Task: estimate the r2SCAN result for SrRuO4 (P2/c, no. 13).
Answer: magnetization M 0.00 μB/atom

Task: estimate the HSE06+D3 result for K3Ca(HPO4)(PO4) (Cm, no. 8).
Answer: magnetization M 0.00 μB/atom